Computed values

| Compound | Symmetry | Case | Theory | n-type zT_max at 900 K with κ_lat extrapolated from 300 K |
|---|---|---|---|---|
| perovskite SrBiO3 | - | - | derived from AMSET without the carriers' screening of phonons (r²SCAN's bands fitted to HSE06's, with spin-orbit coupling), and from the phonons' Boltzmann equation (r²SCAN) | 0.413 |
| Sr4Cu2O7 | C2/m | temperature: 300 | derived from AMSET without the carriers' screening of phonons (r²SCAN's bands fitted to HSE06's, with spin-orbit coupling), and from the phonons' Boltzmann equation (r²SCAN+U) | 0.15 |
| BaYCuTe3 (barium yttrium copper telluride) | Cmcm | - | derived from AMSET without the carriers' screening of phonons (r²SCAN's bands fitted to HSE06's, with spin-orbit coupling), and from the phonons' Boltzmann equation (r²SCAN+rVV10) | 0.62 |
| CaAl2Sb2O7 | R-3 | temperature: 300 | derived from AMSET without the carriers' screening of phonons (r²SCAN's bands fitted to HSE06's, with spin-orbit coupling), and from the phonons' Boltzmann equation (r²SCAN) | 0.1988 |
| zinc-blende ZnO | - | - | derived from AMSET without the carriers' screening of phonons (r²SCAN's bands fitted to HSE06's, with spin-orbit coupling), and from the phonons' Boltzmann equation (r²SCAN) | 0.022 |
| tetragonal barium tungsten oxide | - | - | derived from AMSET without the carriers' screening of phonons (r²SCAN's bands fitted to HSE06's, with spin-orbit coupling), and from the phonons' Boltzmann equation (r²SCAN+U) | 0.152 |
| Ruddlesden–Popper Ba3Sn2O7 | - | - | derived from AMSET without the carriers' screening of phonons (r²SCAN's bands fitted to HSE06's, with spin-orbit coupling), and from the phonons' Boltzmann equation (r²SCAN) | 0.1 |
| CaCd2Se3 (calcium cadmium selenide) | Imm2 | - | derived from AMSET without the carriers' screening of phonons (r²SCAN's bands fitted to HSE06's, with spin-orbit coupling), and from the phonons' Boltzmann equation (r²SCAN+rVV10) | 0.448 |
| tetragonal lithium metaborate | - | - | derived from AMSET without the carriers' screening of phonons (r²SCAN's bands fitted to HSE06's, with spin-orbit coupling), and from the phonons' Boltzmann equation (r²SCAN) | 0.0185 |
| Cd2SnO4 | Pbam | - | derived from AMSET without the carriers' screening of phonons (r²SCAN's bands fitted to HSE06's, with spin-orbit coupling), and from the phonons' Boltzmann equation (r²SCAN) | 0.0956 |
| RbYTe2 (rubidium yttrium telluride) | P63/mmc | - | derived from AMSET without the carriers' screening of phonons (r²SCAN's bands fitted to HSE06's, with spin-orbit coupling), and from the phonons' Boltzmann equation (r²SCAN+rVV10) | 0.8 |
| Cu2Cd3(AsO4)4 | P1 | - | derived from AMSET without the carriers' screening of phonons (r²SCAN's bands fitted to HSE06's, with spin-orbit coupling), and from the phonons' Boltzmann equation (r²SCAN+U) | 0.0368 |
| chalcopyrite copper aluminium disulphide | - | - | derived from AMSET without the carriers' screening of phonons (r²SCAN's bands fitted to HSE06's, with spin-orbit coupling), and from the phonons' Boltzmann equation (r²SCAN) | 0.776 |
| AgZn3InS5 (silver zinc indium sulfide) | P1 | - | derived from AMSET without the carriers' screening of phonons (r²SCAN's bands fitted to HSE06's, with spin-orbit coupling), and from the phonons' Boltzmann equation (r²SCAN) | 0.305 |
| Ag2Al2TeS3 | C2 | - | derived from AMSET without the carriers' screening of phonons (r²SCAN's bands fitted to HSE06's, with spin-orbit coupling), and from the phonons' Boltzmann equation (r²SCAN) | 0.956 |
| YAgTe2 | P-421m | - | derived from AMSET without the carriers' screening of phonons (r²SCAN's bands fitted to HSE06's, with spin-orbit coupling), and from the phonons' Boltzmann equation (r²SCAN+rVV10) | 1.66 |
| wolframite-type zinc tungsten oxide | - | - | derived from AMSET without the carriers' screening of phonons (r²SCAN's bands fitted to HSE06's, with spin-orbit coupling), and from the phonons' Boltzmann equation (r²SCAN+U) | 0.095 |
| Y7Cu3Te12 (yttrium copper telluride) | P1 | - | derived from AMSET without the carriers' screening of phonons (r²SCAN's bands fitted to HSE06's, with spin-orbit coupling), and from the phonons' Boltzmann equation (r²SCAN+rVV10) | 1.23 |
| Bi2CdO2Se2 | P-4m2 | temperature: 300 | derived from AMSET without the carriers' screening of phonons (r²SCAN's bands fitted to HSE06's, with spin-orbit coupling), and from the phonons' Boltzmann equation (r²SCAN+rVV10) | 0.764 |
| MgSn(BO3)2 | R-3 | - | derived from AMSET without the carriers' screening of phonons (r²SCAN's bands fitted to HSE06's, with spin-orbit coupling), and from the phonons' Boltzmann equation (r²SCAN+rVV10) | 0.0312 |
| spinel zinc gallium oxide | - | - | derived from AMSET without the carriers' screening of phonons (r²SCAN's bands fitted to HSE06's, with spin-orbit coupling), and from the phonons' Boltzmann equation (r²SCAN) | 0.0304 |
| Bi3W2AsO12 | P1 | - | derived from AMSET without the carriers' screening of phonons (r²SCAN's bands fitted to HSE06's, with spin-orbit coupling), and from the phonons' Boltzmann equation (r²SCAN) | 0.2 |
| MgSb2O6 | P42/mnm | - | derived from AMSET without the carriers' screening of phonons (r²SCAN's bands fitted to HSE06's, with spin-orbit coupling), and from the phonons' Boltzmann equation (r²SCAN) | 0.0239 |
| potassium hydride | Fm-3m | - | derived from AMSET without the carriers' screening of phonons (r²SCAN's bands fitted to HSE06's, with spin-orbit coupling), and from the phonons' Boltzmann equation (r²SCAN) | 0.296 |